chlorine incorporated in place of oxygen in an amorphous In-Ga-O network (In-to-Ga ratio of 1 to 1), site average, E_F at the conduction-band edge, referenced to ½Cl₂ and ½O₂
functional: DD-PBE0
remark: a learned potential made the glass; not checked against measurements
energy required to form the defect in charge state +1: 2.52 eV

chlorine incorporated in place of oxygen in an amorphous In-Zn-O network (In-to-Zn ratio of 2 to 1), O site originally coordinated by two Zn (2.07, 2.10 Å) and two In (2.17, 2.32 Å), Fermi level at the CBM, relative to ½Cl₂ and ½O₂
functional: DD-PBE0
remark: a learned potential made the glass; not checked against measurements; one site in one model; includes a lasting rearrangement of the glass
energy required to form the defect in charge state -1: 3.43 eV

interstitial Cl in amorphous Ga-Zn oxide (Ga:Zn = 5:1), at a site where it rests at charge -1 as a chloride ion, with Cl bonded to Ga at 2.42 Å, Zn at 2.52 Å, Fermi level at the conduction band minimum, against ½Cl2
functional: HSE06 (relaxed in HSE06)
remark: a learned potential made the glass; not checked against measurements; one site in one model
energy required to form the defect in charge state -1: -0.92 eV

Al(dmap)I adsorbed on Al/Ni-terminated NiAl(110), dmap: 1-dimethylamino-2-propoxide
functional: r2SCAN+rVV10//rev-vdW-DF2
remark: the same calculation in rev-vdW-DF2 missed its lab check
formation energy (against Al(s), CH4(g), H2O(g), NH3(g), HI(g) and H2(g)): 0.27 eV

water molecule taken up intact or as two OH groups by an amorphous oxide of indium, gallium and zinc in the atomic ratio 4:2:3, at a site beside a void where it rests at charge 0 as two hydroxyls, with O bonded to Zn at 1.93 Å, Ga at 1.96 Å, and O bonded to Ga at 1.92 Å, Zn at 1.97 Å, In at 2.44 Å, Fermi level at the conduction band minimum, against water vapour
functional: HISS
remark: a learned potential made the glass; not checked against measurements, and a related check on crystals missed; without dispersion; one site in one model
energy required to form the defect in charge state 0: -1.21 eV

Ru(cyclo[C(CH(CH3)2)CHCHC(CH2)CHCH])(tmm) adsorbed on Ru(0001), tmm: trimethylenemethane
functional: r2SCAN+rVV10//rev-vdW-DF2
remark: the same calculation in rev-vdW-DF2 missed its lab check
formation energy referenced to solid Ru and gas-phase CH₄ and H₂: 10.91 eV

SiHN(CH₃)₂ adsorbed on the Mo (321) facet
functional: r2SCAN+rVV10//rev-vdW-DF2
remark: the same calculation in rev-vdW-DF2 missed its lab check
formation energy relative to CH₄(g), NH₃(g), SiH₄(g) and H₂(g): -1.18 eV

nitrogen incorporated in place of oxygen in an amorphous In-Zn-O network (In-to-Zn ratio of 1 to 1), oxygen position formerly bound to zinc (1.97 Å) and indium (2.17, 2.17, 2.22 Å), electron chemical potential at the CBM, atomic references ½N₂ and ½O₂
functional: DD-PBE0
remark: a learned potential made the glass; not checked against measurements, and a related check on crystals missed; one site in one model
energy required to form the defect in charge state +1: 5.75 eV
energy required to form the defect in charge state -1: 4.15 eV